Computed values

compound  space group  case  theory  remark  result
Cs2MgSnBr6  Fm-3m  -  r2SCAN+rVV10 shifted to the HSE06 gap  -  onset of direct absorption at 10 per μm 3.57 eV; direct absorption at 589 nm 0.00 per μm; efficiency of an ideal solar cell 0.5 μm thick by direct absorption 1.2 %
RuNb₂Ta  P4/mmm, No. 123  -  r²SCAN  -  colour CIELAB (L*) 87; colour CIELAB (a*) -2; colour CIELAB (b*) 5; colour CIELAB (C*) 5
henmilite (Ca2Cu[B(OH)4]2(OH)4)  P-1  -  r2SCAN+U  -  electrons per atom (filled shells, Cu 3d) 9.2; band centre from the valence band top (filled shells, Cu 3d) -3.28 eV; electrons per atom (filled shells, H 1s) 0.3; band centre from the valence band top (filled shells, H 1s) -6.84 eV; electrons per atom (filled shells, B 2p) 1.1; band centre from the valence band top (filled shells, B 2p) -6.57 eV
Sn₄Cs₃Cl₁₂  Im-3m, No. 229  -  r2SCAN+rVV10  -  field gradient Vzz (Cs) 0.86 ×10²¹ V/m²; field gradient's asymmetry (Cs) 0.00; quadrupole coupling size (Cs) 0.072 MHz; highest NQR line (Cs) 0.015 MHz; field gradient Vzz (Sn) 1.65 ×10²¹ V/m²; field gradient's asymmetry (Sn) 0.00
Zn2(SeO4)(TeO3)  P21  -  r²SCAN  -  nearest neighbours (Se–O) 1.64 Å; nearest neighbours (Te–O) 1.88 Å; nearest neighbours (Zn–O) 1.92 Å
GeH₄  P2₁2₁2₁, No. 19  -  r2SCAN+rVV10  -  energy of formation 0.1 eV/atom
Rh₂Mg₃La₄  P2/m, No. 10  -  r²SCAN  -  energy of formation -0.4 eV/atom
Ti₄MgSe₈  C2/m, No. 12  -  HSE  -  sizes of the largest moments within atomic spheres (Ti) 0.70 μB
Mn6Ge5  C2/m  -  r²SCAN  -  electrons per atom (filled shells, Mn 3d) 5.7; band centre from the Fermi level (filled shells, Mn 3d) -2.86 eV; electrons per atom (filled shells, Ge 4s) 1.5; band centre from the Fermi level (filled shells, Ge 4s) -9.03 eV; electrons per atom (filled shells, Ge 4p) 3.1; band centre from the Fermi level (filled shells, Ge 4p) -3.62 eV
FeSb4  C2221  -  r²SCAN  -  mean electron mass 1.10 m_e
CeHTe  P6₃/mmc, No. 194  -  r2SCAN shifted to the HSE06 gap  -  refractive index at long wavelengths 2.64; electronic permittivity 6.96; refractive index at 589 nm 2.81; birefringence at long wavelengths 0.065; birefringence at 589 nm 0.068; onset of direct absorption at 1 per μm 2.62 eV
TiTa2Nb6  C2/m  -  r²SCAN  -  energy of formation 0.0 eV/atom
Co₄MnSc  F-43m, No. 216  -  r2SCAN with spin–orbit coupling  -  orbital moments (spins along a, Sc) -0.009 μB; orbital moments (spins along a, Mn) 0.010 μB; orbital moments (spins along a, Co) 0.082 μB
TiCoIrSn  F-43m  119Sn Mössbauer spectrum  r²SCAN  -  isomer shift against CaSnO3 or SnO2 (Sn) 1.08 mm/s; quadrupole splitting (Sn) 0.00 mm/s
TbGdO₂Br₂  P4mm, No. 99  -  HSE  4f levels left out  calculated band gap 5.6 eV
RbGaN₄H₈  P4/n, No. 85  -  HSE  -  calculated least direct gap 4.97 eV; calculated band gap with spin-orbit coupling 4.97 eV
RuTmF₇  P2₁/m, No. 11  -  r²SCAN  -  energy of formation -3.1 eV/atom
NiTeSe₂  P2₁, No. 4  -  r2SCAN+rVV10  -  mean electron mass 0.50 m_e
Ga₅Co₂Ti₄  P2/m, No. 10  -  r²SCAN  -  mean Bader basin volume (Ti) 10.5 Å³; mean Bader basin volume (Co) 15.0 Å³; mean Bader basin volume (Ga) 18.3 Å³
MgPSe₂S  C2/m, No. 12  -  HSE  -  calculated least direct gap 3.15 eV; calculated band gap with spin-orbit coupling 3.11 eV
CoFe₃  P4/nmm, No. 129  -  r²SCAN  -  permittivity at 633 nm (ε1) -2.1; permittivity at 633 nm (ε2) 18
ZnCa₃Sr  Cm, No. 8  -  r²SCAN  -  elastic constant (C46) 0.1 GPa
C₁₄H₁₄OSe  P-1, No. 2  -  r2SCAN+rVV10  -  mean Bader charge (C) -0.02 e; mean Bader charge (H) 0.08 e; mean Bader charge (O) -1.20 e; mean Bader charge (Se) 0.24 e
Ga₄ZnIr₃Sr₂  P-4m2, No. 115  -  r²SCAN  -  colour CIELAB (L*) 80; colour CIELAB (a*) 2; colour CIELAB (b*) 0.00; colour CIELAB (C*) 2
Mg3SeS2  Immm  -  r²SCAN  -  electron mass (along b) 0.33 m_e; electron mass (along a) 0.35 m_e; electron mass (along c) 0.35 m_e
Ga₂CoHf  I4mm, No. 107  -  r²SCAN  -  shear modulus 81.9 GPa; Young's modulus 209 GPa; Poisson ratio 0.27; density 10.5 g/cm³; hydrostatic bulk modulus 154 GPa; universal anisotropy index 0.23
SnSe₂  R-3m, No. 166  -  r2SCAN+rVV10  -  bulk modulus 31 GPa
PtVTi₂C  P4/mmm, No. 123  -  r²SCAN  -  quadrupole coupling size (V) 14.2 MHz; highest NQR line (V) 3.05 MHz; field gradient Vzz (C) -0.81 ×10²¹ V/m²; field gradient's asymmetry (C) 0.00
Ag₄SbTe₂  C2, No. 5  -  r2SCAN+rVV10  -  calculated band gap with spin-orbit coupling 0.00 eV
NpLi₂NaBr₈  P-1, No. 2  -  r2SCAN+rVV10  -  energy of formation -1.5 eV/atom
Np₂PaNa₃S₆  C2/m, No. 12  -  r²SCAN  -  nearest neighbours (Pa–S) 2.77 Å; nearest neighbours (Np–S) 2.83 Å; nearest neighbours (Na–S) 2.90 Å
Ga₂Ag₄Ca₃  C2/m, No. 12  -  r²SCAN  -  calculated band gap 0.0 eV